First-principles data

r2SCAN on HSE06 geometries predicts that Y on La's site in hexagonal La2O3 in P-3m1 (charge -1, spin 1/2, about Cs symmetry, nucleus: La with 7 O at 2.37 to 2.86 Å, with the most spin) (remark: hardly checked against measurements for such a metal; the defect's images may have set the spin's place; the orbital term is left out, and may be large; the isotropic part lacks core polarization) has a ¹³⁹La Fermi contact hyperfine coupling of -4.30 MHz and a ¹³⁹La dipolar hyperfine term A_dip (A∥ = A_iso + 2A_dip) of 4.73 MHz.